SnCa₂Se₄ (space group #65) was studied in r2SCAN+rVV10, where its magnetic moment per atom equals 0.0 μ_B/atom.